First-principles data

crystal, space group, functional, magnetic moment [μ_B/atom]
monoclinic LaAg(IO3)4, "Cc, No. 9", r2SCAN+rVV10, 0.0
tetragonal Nb4NiB, "P4/mcc, No. 124", r2SCAN+rVV10, 0.0
cubic perovskite TlMnCl3, -, r2SCAN+U+rVV10, 0.0
Al5Si5C5N4, P3m1, r²SCAN, 0.0
ThMn2Ge2, I4/mmm, r²SCAN, 0.0
orthorhombic BaPoO3, "Pnma, No. 62", r2SCAN+rVV10, 0.0
marcasite-type OsSb2, -, r2SCAN+rVV10, 0.0
Li3B4C4, P-6m2, r2SCAN+rVV10, 0.0
B2 CoAl, Pm-3m, GGA-PBEsol, 0.0
tetragonal NaLi2CdTl2, "P4/mmm, No. 123", r²SCAN, 0.0
cubic Rb2LiAlF6, "Fm-3m, No. 225", GGA-PBEsol, 0.0
rhombohedral PtSnF6, "R-3, No. 148", r2SCAN+rVV10, 0.0
hexagonal ScAuGe, "P-6m2, No. 187", r²SCAN, 0.0
rhombohedral Zn3ScGaO6, "R3m, No. 160", r²SCAN, 0.0
Sn2(BF4)IF2, P1, r2SCAN+rVV10, 0.0
hexagonal H2Si2O3, "P6mm, No. 183", r²SCAN, 0.0